Computed values

formula, space group, case, measured, theory, remark, surface energy [J/m²]
VIrO4, Cmmm, "(100) surface, 12.6 Å film", -, DFT (LDA), -, 1.39
(11-20) AlAsGaN surface, "P3m1, #156", 3.6 Å slab, -, MACE-MPA-0 (machine-learned potential), -, 0.28
Nb2RhGa, Pmmm, "(110) surface, 4.6 Å film", -, DFT-PBE, doubtful: it includes the strain energy of another functional's geometry, 1.58
(010) HfMoSi surface, "Pnma, #62", 5.2 Å slab, -, DFT-PBE, doubtful: it includes the strain energy of another functional's geometry, 2.64
(11-20) C3Nb4 surface, "R3m, #160", 7.8 Å slab, -, MEAM (force field), -, 2.51
vacancy-ordered double perovskite Rb2SnBr6, Fm-3m, "(111) surface, 19.1 Å film", -, DFT-r2SCAN, doubtful: it includes the strain energy of another functional's geometry, 0.07
(0001) α-quartz silicon(IV) oxide surface, -, 9.1 Å slab, "SiO2 (quartz, P3121): mean surface energy = 0.78 J/m² (powder)", PBE+D4, doubtful: it includes the strain energy of another functional's geometry, 2.41
(100) NbP2Ta surface, "Imm2, #44", 6.7 Å slab, -, PET-MAD-S 1.6 (machine-learned potential), -, 2.73